Simulation summary

Q: What does TM give for a (100)-oriented As1 Ir1 Te1 surface (space group No. 31) (thickness t = 9.8 Å) (remark: doubtful: it includes the strain energy of another functional's geometry)?
A: The surface energy is 1.55 J/m².

Task: estimate the HSE06 result for a (001)-oriented Mo1 O6 Si2 surface (space group No. 15) (thickness t = 9.7 Å).
Answer: surface energy 1.69 J/m²

Task: estimate the SOGGA result for a (100)-oriented Si2 V1 Zr2 surface (space group No. 127) (thickness t = 9.9 Å) (remark: doubtful: it includes the strain energy of another functional's geometry).
Answer: surface energy 2.79 J/m²

Q: What does PBEsol give for a (11-20)-oriented Bi1 K1 S1 Se1 surface (space group No. 160) (thickness t = 4.2 Å)?
A: The surface energy is 0.26 J/m².

Task: estimate the PBEsol result for a (10-10)-oriented Ru1 Sb2 Y6 surface (space group No. 189) (thickness t = 14.1 Å).
Answer: surface energy 0.96 J/m²

Q: What does PET-OMat-S (machine-learned potential) give for a (010)-oriented Al2 As1 In1 P2 surface (space group No. 8) (thickness t = 6.0 Å)?
A: The surface energy is 0.75 J/m².

Q: What does r2SCAN+rVV10 give for a (10-10)-oriented Co3 Ni3 V1 surface (space group No. 176) (thickness t = 11.4 Å) (remark: doubtful: it includes the strain energy of another functional's geometry)?
A: The surface energy is 3.20 J/m².

Q: What does HSE06 give for a (110)-oriented Ga2 N1 P1 surface (space group No. 26) (thickness t = 9.1 Å)?
A: The surface energy is 0.70 J/m².

Task: estimate the vdW-DF3-opt2 result for a (010)-oriented ordered Mg0.4Cd0.4Zn0.2S surface (space group No. 8) (thickness t = 8.0 Å) (remark: doubtful: it includes the strain energy of another functional's geometry).
Answer: surface energy 0.60 J/m²

Task: estimate the HSE06 result for a (010)-oriented Mn1 O8 Sb2 V1 surface (space group No. 65) (thickness t = 9.8 Å) (remark: doubtful: it includes the strain energy of another functional's geometry).
Answer: surface energy 0.42 J/m²

Q: What does PBEsol give for a (010)-oriented Ge1 Ni1 Sc1 surface (space group No. 62) (thickness t = 6.1 Å)?
A: The surface energy is 1.93 J/m².

Q: What does r2SCAN give for a (110)-oriented Co1 Te1 Y3 surface (space group No. 11) (thickness t = 10.4 Å)?
A: The surface energy is 1.15 J/m².

Task: estimate the r2SCAN+SOC result for a (110)-oriented Os1 Sb1 Te1 surface (space group No. 14) (thickness t = 8.9 Å) (remark: doubtful: it includes the strain energy of another functional's geometry).
Answer: surface energy 1.48 J/m²

Q: What does PBEsol give for a (100)-oriented ordered Ga0.2Al0.8P0.8As0.2 surface (space group No. 44) (thickness t = 3.9 Å)?
A: The surface energy is 0.76 J/m².

Q: What does r2SCAN give for a (101)-oriented La4 Ni1 Pd1 surface (space group No. 124) (thickness t = 9.5 Å) (remark: doubtful: it includes the strain energy of another functional's geometry)?
A: The surface energy is 0.78 J/m².

Q: What does PET-OMat-S (machine-learned potential) give for the (10-10) surface of Sr2Ni4GeSi (space group P-3m1) (7.0 Å film)?
A: The surface energy is 1.34 J/m².